First-principles data

## amorphous TiO2 with 4.1 OH/nm², tricarbonyl(trimethylenemethane)ruthenium adsorbed on a full inhibitor layer of acetylacetone (enol) (bound by Hacac + OH* → C5H7O2* + H2O; 2.0 per nm²), less one molecule per cell,, 10 Pa gas pressure, 1.46 nm² cell
transition-state theory on ωB97M-V//r2SCAN+rVV10 results
remark: not checked against measurements; one patch of a glass that a learned potential made; with estimated vibrations
log10 of the equilibrium fractional coverage by the intact molecule at 250 °C, ignoring reactions: -6.3

## methylated amorphous SiO2 with 2.8 × 10¹⁴ Si-CH3/cm² and 1.4 × 10¹⁴ OH/cm² (SiOCH model), MoOCl4 adsorbed, 10 Pa gas pressure, 1.45 nm² cell
transition-state theory on optB88-vdW//r2SCAN+rVV10 results
remark: not checked against measurements; one patch of a glass that a learned potential made; the slab may have a lower form
log10 of the equilibrium fractional coverage by the intact molecule at 250 °C, ignoring reactions: -6.0

## TiN (100), bare, W(CO)6 adsorbed on a full inhibitor layer of butanethiol (bound by BuSH → C4H9S* + ½ H2; 5.6 per nm²), less one molecule per cell,, 10 Pa gas pressure, 1.78 nm² cell
transition-state theory on r2SCAN+rVV10 results
remark: not checked against measurements; a structure isn't fully relaxed; the reference layer relaxed to a lower form; with estimated vibrations
log10 of the equilibrium fractional coverage by the intact molecule at 250 °C, ignoring reactions: -8.9

## amorphous Al2O3 with 7.2 OH/nm², dicarbonyl(methylcyclopentadienyl)(nitrosyl)molybdenum adsorbed on a full inhibitor layer of (dimethylamino)trimethylsilane (bound by SiMe3(NMe2) + H* → SiC3H9* + C2H7N; 2.7 per nm²), less one molecule per cell,, 10 Pa gas pressure, 1.11 nm² cell
transition-state theory on r2SCAN+rVV10 results
remark: not checked against measurements; one patch of a glass that a learned potential made; the slab has a lower form; with estimated vibrations
log10 of the equilibrium fractional coverage by the intact molecule at 250 °C, ignoring reactions: -7.6

## amorphous Si3N4 film surface with NH2 and NH site densities of 4.3 and 4.3 nm⁻², respectively, bis(tert-butylimido)bis(dimethylamido)molybdenum adsorbed on a full inhibitor layer of acetylacetone (enol) (bound by Hacac + NH2* → C5H7O2* + NH3; 3.4 per nm²), less one molecule per cell,, 10 Pa gas pressure, 1.16 nm² cell
transition-state theory on HSE06-D3(BJ)//r2SCAN+rVV10 results
remark: not checked against measurements; crowded by its periodic images; one patch of a glass that a learned potential made; the slab has a lower form; with estimated vibrations
log10 of the equilibrium fractional coverage by the intact molecule at 250 °C, ignoring reactions: -8.1

## Ru (0001), bare, HfCl4 adsorbed on a full inhibitor layer of trimethylamine (bound by NMe3 → C3H8N* + ½ H2; 3.2 per nm²), less one molecule per cell,, 10 Pa gas pressure, 1.57 nm² cell
transition-state theory on optB88-vdW//r2SCAN+rVV10 results
remark: not checked against measurements; with estimated vibrations
log10 of the equilibrium fractional coverage by the intact molecule at 250 °C, ignoring reactions: 0.0

## W (110), bare, tricarbonyl(trimethylenemethane)ruthenium adsorbed on a full inhibitor layer of butanethiol (bound by BuSH → C4H9* + S* + ½ H2; 2.7 per nm²), 10 Pa gas pressure, 1.48 nm² cell
transition-state theory on optB88-vdW//r2SCAN+rVV10 results
remark: not checked against measurements; with estimated vibrations
log10 of the equilibrium fractional coverage by the intact molecule at 250 °C, ignoring reactions: -7.4

## pristine amorphous HfO2, tetrakis(ethylmethylamido)hafnium adsorbed, 10 Pa gas pressure, 1.19 nm² cell
transition-state theory on rev-vdW-DF2//r2SCAN+rVV10 results
remark: this method missed its lab check on desorption; crowded by its periodic images; one patch of a glass that a learned potential made; the adsorbed molecule has a nearly broken bond
log10 of the equilibrium fractional coverage by the intact molecule at 250 °C, ignoring reactions: 0.0